DFT results

PbBiAl2O5F (P42/m) by r2SCAN meta-GGA → bulk modulus B0 63 GPa
RaHf3V8O24 (P-1, triclinic) by r2SCAN+U → bulk modulus B0 52 GPa
Pt3GaGe5 (Imm2, orthorhombic) by r2SCAN meta-GGA → bulk modulus B0 130 GPa
BiCd2Br2 (P21/c, monoclinic) by r2SCAN+D4 → bulk modulus B0 23 GPa
Er4WN4 (I4/m, tetragonal) by r2SCAN meta-GGA → bulk modulus B0 171 GPa
Li4TlBiO6 (P2/c, monoclinic) by r2SCAN meta-GGA → bulk modulus B0 90 GPa
GdY6HfSi8O28 (P1, triclinic) by r2SCAN meta-GGA → bulk modulus B0 116 GPa
Pb2Ti3O8 (C2/m, monoclinic) by r2SCAN+rVV10 → bulk modulus B0 95 GPa
Y2ScIrO6 (P21/c, monoclinic) by r2SCAN meta-GGA → bulk modulus B0 198 GPa
Lu6PtGe2Si7 (Pm, monoclinic) by r2SCAN meta-GGA → bulk modulus B0 87 GPa
Sr3MgCdSb2Te2 (P3m1, trigonal) by r2SCAN+rVV10 → bulk modulus B0 40 GPa
Nb18Sb11Te31 (P3m1, trigonal) by r2SCAN+rVV10 → bulk modulus B0 101 GPa
Fe5Ga (Cmmm, orthorhombic) by r2SCAN meta-GGA → bulk modulus B0 152 GPa
Ti13Pt19N6 (Pm-3m) by DFT (PBEsol) → bulk modulus B0 255 GPa
SrLa3Ta2V2O12 (P1, triclinic) by r2SCAN meta-GGA → bulk modulus B0 160 GPa
Li7O3F (P-3m1) by r2SCAN meta-GGA → bulk modulus B0 80 GPa